Computed values

| formula | space group | method | log moment slope with log volume | hydrostatic bulk modulus [GPa] |
|---|---|---|---|---|
| orthorhombic Ta-Co-Ir-Pt compound TaCoIrPt | Pmmm | DFT (r2SCAN) | 1.88 | 275 |
| orthorhombic Ba-Ni compound Ba₄Ni | Fdd2 | DFT (r2SCAN) | 0.26 | 10.6 |
| tetragonal Mo-Ni-Au compound MoNi₆Au | P4/mmm | DFT (r2SCAN) | 15.0 | 222 |
| Cr2MnFeN | P4/mmm | DFT (r2SCAN) | 1.22 | 139 |
| tetragonal copper manganese antimonide (Cu₂MnSb) | P4/mmm | DFT (r2SCAN) | 0.60 | 98.4 |
| NiTe2O5 | Pnma | r2SCAN+U | -0.03 | 56.4 |
| Sc4AuGa3 | Pmm2 | DFT (r2SCAN) | -16.7 | 78.7 |
| Mn3Zn11 | Immm | DFT (r2SCAN) | 0.43 | 87.9 |
| AgMn2Se4 | Fd-3m | DFT (r2SCAN) | 0.72 | 64.9 |
| monoclinic La-Co-Cu-Ga compound La₂CoCuGa | P2₁/m | DFT (r2SCAN) | 1.18 | 43.0 |
| monoclinic La-Au-Sn compound La₂AuSn₂ | C2/m | DFT (r2SCAN) | 0.62 | 68.4 |
| tetragonal barium aluminum oxide (Ba₃AlO₅) | I4/mcm | DFT (r2SCAN) | 0.26 | 77.5 |
| Sc6CoRu5 | Immm | DFT (r2SCAN) | 2.35 | 137 |
| Y4Cu3In | Pmm2 | DFT (r2SCAN) | -0.92 | 67.1 |
| hexagonal Gd-Rh compound Gd₅Rh₃ | P6₃/mcm | DFT (r2SCAN) | 0.04 | 75.9 |
| Hf5Fe4Pt | P4/mmm | DFT (r2SCAN) | 2.68 | 160 |